DFT results

hydrogenated amorphous silicon carbide (SiC:H) with 42% H (modelled as Si40C44H60), reaction Si-C + CH3OH → Si-OCH3 + H-C of one molecule with one Si-C bond, at one 1.88 Å bond picked as typical, with the attacked Si bonded to 3 C and 1 Si, and the leaving C to 2 H and 2 Si at angles of 101°, 113° and 116° to the bond / r2SCAN on r2SCAN+rVV10 geometries (remark: not checked against measurements; the glass is a bond-switching model) / encounter complex energy relative to the infinitely separated molecule and glass: 0.36 eV